Calculated properties

We ran DFT (r2SCAN) on cubic perovskite LaInO3 and found that its formation energy from the elements is -2.51 eV per atom.
When a (20-1)-oriented surface of Y2GaSn (#11) is calculated with r2SCAN+rVV10, the specific surface energy is 1.29 J/m².